InGaSTe in R3m, #160, two-dimensional structure, 1 layer thick; r2SCAN+D3(BJ); me* 0.20 m_0
CsRb2Cr3Se6 in Cm, #8; DFT (LDA) (remark: doubtful); me* 0.38 m_0
CdZn2Se2Te in P3m1, #156; DFT (r2SCAN); me* 0.11 m_0
CaCu3Si3GeO12 in R-3, #148; r2SCAN+rVV10 (remark: doubtful); me* 5.92 m_0
BaCuSbTe3 in P21/m, #11; DFT (r2SCAN); me* 0.23 m_0
Sc2GaF9 in P-3m1; GLLB-SC; me* 1.09 m_0
Mg2Cd2SeTe3 in Pm; BLYP+D3; me* 0.14 m_0
InGaAl6P4As4 in Imm2, #44; MS-PBEl; me* 0.33 m_0
La3LuO6 in Cm, #8; DFT (r2SCAN); me* 1.57 m_0
In2Ti2O7 in C2/m, #12; DFT (PBEsol); me* 0.82 m_0
In3Al2PSb4 in R3m; HSE12s (remark: doubtful: the gap is so narrow that the bands may be inverted); me* 0.06 m_0
Ca2AuO2Br in R-3m, #166; MGGAC; me* 0.56 m_0